- OH-terminated amorphous SiO2 (4.1 OH nm⁻²), reaction [C4H9O3P]H* + HfI4 → [C4H9O3P]HfI3* + HI at a full inhibitor layer of butylphosphonic acid (bound by BuPO3H2 + OH* → PC4H10O3* + H2O; 3.4 per nm²), less one molecule per cell,, 1.45 nm² periodic slab model: HSE06-D3(BJ)//r2SCAN+rVV10 (remark: not checked against measurements; from a constrained structure, not a true saddle; one patch of a glass that a learned potential made; the products lie above the transition state; the slab has a lower form) saddle-point energy relative to the isolated reactants -1.93 eV
- bare copper(111), reaction [C5H4N]* + HfCp(NMe2)3 → NMe2* + [C5H4N]Hf(C5H5)(NMe2)2* (HfCp(NMe2)3 = (cyclopentadienyl)tris(dimethylamido)hafnium) at a full inhibitor layer of pyridine (bound by pyridine → C5H4N* + ½ H2; 4.7 per nm²), less one molecule per cell,, 1.48 nm² periodic slab model: rev-vdW-DF2//r2SCAN+rVV10 (remark: not checked against measurements; a surface atom is drawn up, over an unknown barrier; from a constrained structure, not a true saddle) saddle-point energy relative to the isolated reactants 2.52 eV, activation barrier from the adsorbed state 3.25 eV
- ZrSiO4 (amorphous), reaction Si-O + H2O → Si-OH + H-O of one molecule with one Si-O bond, single site picked for low TS energy, d(Si–O) = 1.67 Å, attacked Si coordination 4 O, leaving O coordination 1 Si + 2 Zr, angles to the bond at that O = 98°, 105°: r2SCAN+rVV10 (remark: barely checked against measurements; a learned potential made the glass; probably about 0.2 eV too low, to judge by coupled cluster on molecules; the search is unsure in glasses with a metal) reaction barrier measured from the free molecule and the empty glass -0.07 eV
- Si44N62H26 model of a-SiN:H with 20% hydrogen content, reaction Si-N + H2O → Si-OH + H-N of one molecule with one Si-N bond, at one 1.74 Å bond chosen for a low-lying TS, where the attacked Si has 4 N neighbors and the leaving N has 1 H and 2 Si, at 115° and 124° to the bond: r2SCAN on r2SCAN+rVV10 geometries (remark: barely checked against measurements; the glass is a bond-switching model; probably about 0.2 eV too low, to judge by coupled cluster on molecules; the attacked bond doesn't fully break) reaction barrier measured from the free molecule and the empty glass 0.34 eV
- borophosphosilicate glass (BPSG) with 3 B and 2 P atoms per 14 Si atoms (Si28B6P4O75 cell), reaction B-O + HF → B-F + H-O of one molecule with one B-O bond, for one 1.36 Å bond taken as typical, with O (linking 1 B and 1 Si at 124°) displaced from the attacked B (3-fold coordinated by O): r2SCAN on r2SCAN+rVV10 geometries (remark: barely checked against measurements; the glass is a bond-switching model; probably about 0.2 eV too low, to judge by coupled cluster on molecules; the attacked bond doesn't fully break) reaction barrier measured from the free molecule and the empty glass 0.95 eV, activation energy relative to the molecule's lowest-energy state next to the bond 1.27 eV
- bare Ru(0001), reaction Ru(tmm)(CO)3 → Ru(tmm)(CO)3* (between the inhibitors; Ru(tmm)(CO)3 = tricarbonyl(trimethylenemethane)ruthenium) at a full inhibitor layer of thiophene (bound by thiophene → C4H4S*; 2.5 per nm²), less one molecule per cell,, 1.57 nm² cell: optB88-vdW//r2SCAN+rVV10 (remark: not checked against measurements; the top may be a constrained point on the way into the layer) saddle-point energy relative to the isolated reactants -0.35 eV, activation barrier from the adsorbed state 0.51 eV
- OH-terminated amorphous HfO2 (6.7 OH nm⁻²), reaction [C5H7O2]* + HfCl4 → Cl* + [C5H7O2]HfCl3* at a full inhibitor layer of acetylacetone (enol) (bound by Hacac + OH* → C5H7O2* + H2O; 3.3 per nm²), 1.19 nm² periodic slab model: rev-vdW-DF2//r2SCAN+rVV10 (remark: not checked against measurements; one patch of a glass that a learned potential made; the top may be a constrained point on the way into the layer) saddle-point energy relative to the isolated reactants -0.31 eV
- bare tungsten(110), reaction [C5H7N2]* + Mo(CO)6 → [C5H7N2]Mo(CO)5* + CO at a full inhibitor layer of 1,3-dimethylimidazol-2-ylidene (bound by IMe → C5H7N2* + ½ H2; 3.4 per nm²), 1.48 nm² periodic slab model: rev-vdW-DF2//r2SCAN+rVV10 (remark: not checked against measurements; from a constrained structure, not a true saddle) saddle-point energy relative to the isolated reactants 3.17 eV, activation barrier from the adsorbed state 3.62 eV
- a-Si3N4 surface bearing 4.3 NH2 groups and 4.3 NH groups per nm², reaction [C5H9O2]* + HfCl4 → Cl* + [C5H9O2]HfCl3 at a full inhibitor layer of pivalic acid (bound by tBuCOOH + NH2* → C5H9O2* + NH3; 3.4 per nm²), 1.16 nm² periodic slab model: rev-vdW-DF2//r2SCAN+rVV10 (remark: not checked against measurements; from a constrained structure, not a true saddle; its edge-sharing tetrahedra may be unusually reactive; one patch of a glass that a learned potential made; the slab has a lower form) saddle-point energy relative to the isolated reactants 3.47 eV, activation barrier from the adsorbed state 3.80 eV
- hydroxylated α-Al2O3(0001) surface (15.3 bridging OH nm⁻²), reaction O-H* + HfI4 → O-HfI3* + HI (first ligand exchange), 1.37 nm² simulation cell: HSE06-D3(BJ)//r2SCAN+rVV10 (remark: r2SCAN+rVV10 missed its lab check on barriers; a lower path may exist) energy of the transition state above the separated reactants -1.63 eV, reverse reaction barrier relative to the adsorbed product state 0.83 eV
- OH-terminated amorphous TiO2 (4.1 OH nm⁻²), reaction O-H* + Ti(NMe2)4 → O-Ti(NMe2)3* + HNMe2 (Ti(NMe2)4 = tetrakis(dimethylamido)titanium) at a full inhibitor layer of (dimethylamino)trimethylsilane (bound by SiMe3(NMe2) + H* → SiC3H9* + C2H7N; 3.4 per nm²), less one molecule per cell,, 1.46 nm² periodic slab model: rev-vdW-DF2//r2SCAN+rVV10 (remark: not checked against measurements; one patch of a glass that a learned potential made) saddle-point energy relative to the isolated reactants -0.78 eV, reaction energy with the products still adsorbed, referenced to the separated reactants -1.36 eV, reaction energy from the separated reactants to the separated products -1.27 eV
- hydroxylated monoclinic ZrO2(-111) facet bearing 4.5 bridging OH groups per square nanometer, reaction [C4H9S]* + HfCl4 → Cl* + [C4H9S]HfCl3 at a full inhibitor layer of butanethiol (bound by BuSH + OH* → C4H9S* + H2O; 3.0 per nm²), less one molecule per cell,, 1.33 nm² periodic slab model: r2SCAN+rVV10 (remark: not checked against measurements; from a constrained structure, not a true saddle; the products lie above the transition state; the top may be a constrained point on the way into the layer) saddle-point energy relative to the isolated reactants -1.10 eV
- bare molybdenum(110), reaction MoCl5 → MoCl4* + Cl* at a full inhibitor layer of ethanethiol (bound by EtSH → C2H5S* + ½ H2; 5.9 per nm²), less one molecule per cell,, 1.54 nm² periodic slab model: rev-vdW-DF2//r2SCAN+rVV10 (remark: not checked against measurements; an unconfirmed saddle; the inhibitors move aside, over an unknown barrier) saddle-point energy relative to the isolated reactants -3.28 eV, activation barrier from the adsorbed state 0.10 eV
- amorphous InGaZnO4 with 6.9 OH per nm², reaction O-[C3H9Si]* + HfCl4 → O-HfCl3* + [C3H9Si]Cl at a full inhibitor layer of (dimethylamino)trimethylsilane (bound by SiMe3(NMe2) + H* → SiC3H9* + C2H7N; 3.4 per nm²), less one molecule per cell,, 1.16 nm² cell: HSE06-D3(BJ)//r2SCAN+rVV10 (remark: not checked against measurements; one patch of a glass that a learned potential made; the slab has a lower form) saddle-point energy relative to the isolated reactants 0.45 eV, activation barrier from the adsorbed state 1.11 eV, reaction energy with the products still adsorbed, referenced to the separated reactants -1.17 eV
- amorphous Si2N2O, reaction Si-N + H2 → Si-H + H-N of one molecule with one Si-N bond, at one 1.73 Å bond picked as typical, with the attacked Si bonded to 1 O and 3 N, and the leaving N to 3 Si at angles of 86° and 119° to the bond: r2SCAN+rVV10 (remark: barely checked against measurements; a learned potential made the glass; other bonds change too; probably about 0.2 eV too low, to judge by coupled cluster on molecules; the highest of 3 saddles; the attacked bond doesn't fully break) reaction barrier measured from the free molecule and the empty glass 2.78 eV, activation energy relative to the molecule's lowest-energy state next to the bond 1.88 eV
- Si32P4O74 model of phosphosilicate glass with one phosphorus atom per eight silicon atoms, reaction Si-O + HCl → Si-Cl + H-O of one molecule with one Si-O bond, attack on the Si of an SiO4 unit at one 1.63 Å bond chosen for a low saddle point, leaving O shared by 2 Si with a bridging angle of 127°: PBE0-D3(BJ) on r2SCAN+rVV10 geometries (remark: barely checked against measurements; the glass is a bond-switching model; probably about 0.2 eV too low, to judge by coupled cluster on molecules) reaction barrier measured from the free molecule and the empty glass 0.64 eV, activation energy relative to the molecule's lowest-energy state next to the bond 1.00 eV
- TiN(100) (clean surface), reaction Ru(PhEt)(Et-chd) → Ru(PhEt)* + Et-chd* (Ru(PhEt)(Et-chd) = (1-ethyl-1,4-cyclohexadiene)(ethylbenzene)ruthenium) at a full inhibitor layer of butanal (bound by butanal → C4H7O* + ½ H2; 5.6 per nm²), less one molecule per cell,, 1.78 nm² periodic slab model: optB88-vdW//r2SCAN+rVV10 (remark: not checked against measurements; a structure isn't fully relaxed; from a constrained structure, not a true saddle) saddle-point energy relative to the isolated reactants 4.22 eV, activation barrier from the adsorbed state 5.15 eV, shift of the transition-state energy by the inhibitor, inhibited less uninhibited surface, each at its best site 4.24 eV
- wurtzite CoO(0001) with 5.7 bridging OH per nm² (a model of cobalt's native oxide), reaction C5H7O2* + H2O → Hacac + OH* at a full inhibitor layer of acetylacetone (enol) (bound by Hacac + OH* → C5H7O2* + H2O; 2.8 per nm²), 1.40 nm² cell: r2SCAN+rVV10 (remark: this method missed its lab check on layers' densities and losses; a higher saddle may lie on the way; a lower path may exist; the saddle may be that of another motion) saddle-point energy relative to the isolated reactants 0.54 eV